DFT results

Q: What does GGA-PBE give for tetragonal ordered InSb0.5As0.5 in P-4m2 (P-4m2 order with 67% unlike pairs)?
A: The energy per atom referenced to the P-4m2-ordered phase with 33% unlike pairs is 3.425 meV per atom.

Task: estimate the SevenNet-0 (machine-learned potential) result for Ga2PSb in P-4m2 (P-4m2 order with 50% unlike pairs).
Answer: energy per atom referenced to the P-4m2-ordered phase with 33% unlike pairs 3.184 meV per atom